| Formula | Space group | System | Method | Remark | Result |
|---|---|---|---|---|---|
| Ti8Fe3Ag | P4/mmm | - | LDA | - | mean atomic volume 13.9 Å³/atom |
| Ti3Co2Cu | P4/mmm | +2.25% shear strain between [001] and [100] | r²SCAN | - | average DOS within approximately ±0.2 eV of the Fermi level 1.160 states/eV per atom; E_strained − E_unstrained 1.166 meV atom⁻¹; shear stress τ 1.271 GPa |
| In2AgSb | P4/mmm | - | PET-OMat-S (machine-learned potential) | doubtful: it relaxed to a cell whose proportions differ from the given one's by over 8% | mean atomic volume 25.0 Å³/atom |
| CsRbZnH4 | Cmcm | - | GGA-PBEsol | without LO-TO splitting | highest phonon wavenumber at q = 0 (without LO–TO splitting) 1198 cm-1 |
| V3Al | Pm-3n | biaxially strained by +1.5% in the (001) plane | r²SCAN | - | ρ 5.423 g/cm3; average nearest-neighbour interatomic distance 2.400 Å; distance from vanadium to the closest atom in its first coordination shell 2.304 Å; maximum distance from V to its first-shell neighbors 2.982 Å; ε_zz (z normal to the (001) plane) -2.506 % |
| CoI3 | C2/m | uniaxial strain ∥ [010]: -0.8% | r2SCAN+rVV10 | - | cell parameter a 6.662 Å; b-axis lattice constant 11.42 Å; lattice constant c 6.821 Å; ρ 5.905 g/cm3; average nearest-neighbour interatomic distance 2.588 Å; distance from iodine to the closest atom in its first coordination shell 2.586 Å |
| ScZn2Ga | Cmcm | - | r²SCAN | - | ΔH_f -0.44 eV per atom |
| Ag2CuS2 | P21/c | at 8 GPa | GGA-PBEsol | - | maximum distance from Cu to its first-shell neighbors 2.325 Å; volume strain ε_V -10.57 % |